Crystal; Space group; System; Theory; Result
L10 NiFe; -; +2.25% uniaxial strain along [110], other dimensions held; DFT-r2SCAN; calculated band gap 0.00 eV
In3Al3As4Sb2; Cm; -; rSCAN; calculated smallest valence-to-conduction band gap at the same k-point 0.330 eV